DFT results

PET-OMAD-S (machine-learned potential) predicts that a (001)-oriented surface of Ag<sub>4</sub>TeO<sub>5</sub> (I4/m) (5.9 Å film) has a surface energy of 0.64 J/m2. PBEsol predicts that Pd substituting for Co (8-fold site) in Ru3Co3Ni2Al4 (P2/m) (16.7% Pd) has a density of states within about 0.4 eV of the Fermi level of 0.968 states/eV per atom, a spin polarisation near the Fermi level of -8.08 % and a largest spin moment on one atom of 0.807 μB. r2SCAN predicts that Y<sub>4</sub>N<sub>2</sub>BrCl<sub>5</sub> (Cm) has a hole mass (harmonic mean over directions) of 2.612 m_e and an energy of mixing from Y2NCl3 and Y2NBr3 in the C2/m structure of -2.456 meV/atom. rVV10 gives a two-dimensional structure of Sb<sub>2</sub>S<sub>3</sub> (P2<sub>1</sub>/m) (1 layer) an energy of formation of -0.21 eV/atom. TM predicts that Si on the Al site in Ti<sub>4</sub>Al<sub>3</sub> (Cmmm) (1 in 12) has a density of states within about 0.4 eV of the Fermi level of 0.653 states/eV per atom. HSE06 gives In on the Sn site (11-fold site) in Sr<sub>3</sub>Sn<sub>5</sub> (Cmcm) (1 in 20) (remark: doubtful: it includes the strain energy of another functional's geometry) a substitution energy of 0.12 eV. r2SCAN predicts that a (010)-oriented surface of GaAl<sub>2</sub>B<sub>2</sub>N<sub>5</sub> (Imm2) (14.3 Å film) has an electron affinity of 1.83 eV. r2SCAN gives a (110)-oriented surface of RhPt<sub>2</sub>Ni<sub>2</sub>Al<sub>5</sub> (P4/mmm) (8.3 Å film) a mean distance to the nearest neighbour of 2.495 Å, a distance between the film's outermost nuclei of 6.471 Å and a shortest distance between two atoms of 2.378 Å. PBEsol gives a (100)-oriented surface of W<sub>2</sub>B<sub>3</sub> (Imm2) (12.1 Å film) a surface energy of 3.71 J/m2. PET-MAD-S 1.6 (machine-learned potential) predicts that a (100)-oriented surface of Zn<sub>2</sub>GaPN<sub>4</sub> (I-4) (8.9 Å film) has a surface energy of 2.89 J/m2. BEEF-vdW predicts that a neutral O interstitial in Hf3Zr3CN5 (Pmm2) (24-atom cell) has a density of states within about 0.4 eV of the Fermi level of 0.248 states/eV per atom. LDA predicts that the (0001) surface of InAu3Sn3 (R-3) (11.9 Å film) has a calculated band gap of 0.00 eV. r2SCAN predicts that Au substituting for Rh in YRhBi2 (C2/m) (1 in 8) (remark: doubtful: the cells may differ in a second way, such as a distortion that only some of them made, so their differences needn't come from the stated change) has a density of states within about 0.4 eV of the Fermi level of 0.499 states/eV per atom. r²SCAN+SOC gives a neutral missing Ge atom (next to 2 Si and 2 Sn) in ordered Sn<sub>0.1</sub>Ge<sub>0.2</sub>Si<sub>0.7</sub> (Imm2) (50-atom cell, from the pure elements) (remark: doubtful: it includes the strain energy of another functional's geometry) a defect formation energy of 1.95 eV. HSE06 predicts that a (10-10)-oriented surface of BaLaTe<sub>2</sub> (R-3m) (4.0 Å film) has a work function of 2.71 eV. r²SCAN+rVV10 predicts that Ag on the Mn site in MgMnHfSe<sub>4</sub> (Imma) (1 in 4) (remark: doubtful: the moment doesn't fit the electron count, so bands are partly filled on this k-mesh) has a calculated gap between filled and empty levels of 0.000 eV. PBEsol gives a (110)-oriented surface of HfMoO<sub>4</sub> (I4<sub>1</sub>/amd) (3.5 Å film) a largest spin moment on one atom of 1.172 μB. BEEF-vdW predicts that a neutral missing Ti atom (next to 4 Ni, 6 Si and 2 Ti) in HfTi<sub>3</sub>Ni<sub>3</sub>Si<sub>5</sub> (Pm) (24-atom cell, from the pure elements) (remark: doubtful: it includes the strain energy of another functional's geometry) has a defect formation energy of 2.37 eV. PBEsol predicts that BaZnSn (Cmcm) has a lattice constant a of 4.640 Å, a lattice constant b of 8.051 Å, a lattice constant c of 9.774 Å, a density of 5.848 g/cm³, a mean distance to the nearest neighbour of 2.993 Å and a mean distance from Ba to its 12 nearest neighbours of 3.628 Å. LDA gives a neutral missing La atom in MgLa<sub>2</sub>Ni<sub>3</sub>Sb<sub>4</sub> (P-4m2) (30-atom cell) a density of states within about 0.4 eV of the Fermi level of 0.443 states/eV per atom. r2SCAN gives a (11-20)-oriented surface of CsZnAs (P-6m2) (10.6 Å film) an ionization energy of 3.40 eV. HSE06 predicts that BaAl<sub>2</sub>S<sub>4</sub> (I422) (remark: doubtful) has a mean electron mass of 0.58 m_e. r²SCAN+rVV10 predicts that SrFe<sub>2</sub>O<sub>6</sub> (P-31m) (remark: doubtful) has a mean electron mass of 1.76 m_e. PBEsol predicts that Sc2TaNbO8 (P2) has a shear modulus (Hill average) of 70.09 GPa, a Young's modulus (Hill average) of 186.0 GPa, a Poisson's ratio (Hill average) of 0.327, a longitudinal speed of sound in a polycrystal of 6.807 km/s, a transverse speed of sound in a polycrystal of 3.452 km/s and an elastic Debye temperature of 509.3 K.